Formula & Symmetry & Case & Method & Remark & Work function [eV] & measured \\
\hline
Sr3As2 (100) & #71 & thickness t = 6.8 Å & HISS & - & 3.18 & - \\
SnAuU (11-20) & #194 & thickness t = 10.0 Å & DFT (LDA) & - & 4.16 & - \\
Pt5Co (100) & #65 & thickness t = 7.7 Å & BEEF-vdW & - & 5.60 & - \\
ordered Hf0.5Ti0.5N (100) & #12 & thickness t = 13.9 Å & DFT (r2SCAN) & - & 3.50 & - \\
Hf2CN (100) & #129 & thickness t = 8.0 Å & DFT (r2SCAN) & - & 3.06 & - \\
InZnPt (110) & #216 & thickness t = 8.7 Å & DFT (r2SCAN) & - & 4.35 & - \\
SrLaAgIn & F-43m & (110) surface, 11.0 Å film & r2SCAN+SOC & - & 2.94 & - \\
VNb2TaO8 & Imm2 & (010) surface, 10.2 Å film & DFT (r2SCAN) & not the ground state & 3.98 & - \\
TbB6 & Pm-3m & (111) surface, 7.1 Å film & PBEsol+SOC & - & 4.67 & TbB6 (Pm-3m): work function = 3.26 eV (one of two conflicting values) \\
AlRu2Nb (110) & #123 & thickness t = 6.5 Å & DFT-PBEsol & - & 4.74 & - \\
Mo5Ta (10-10) & #164 & thickness t = 11.6 Å & DFT-PBEsol & - & 4.06 & - \\
Ag2ScY3 (110) & #123 & thickness t = 10.0 Å & DFT (LDA) & - & 3.37 & - \\